DFT results

1. TaNb<sub>3</sub>Mo<sub>2</sub>C<sub>3</sub> (P3m1): PET-MAD-S 1.6 (machine-learned potential) polycrystalline shear modulus in the Voigt-Reuss-Hill approximation 82.61 GPa, aggregate Young's modulus Y (VRH) 221.6 GPa, elastic constant C<sub>11</sub> 384.5 GPa, elastic constant C<sub>12</sub> 147.7 GPa, elastic constant C<sub>13</sub> 158.3 GPa, elastic constant C<sub>33</sub> 391.4 GPa
2. BaTa2O6 (Pbam): DFT-PBEsol average electron effective mass 3.12 m₀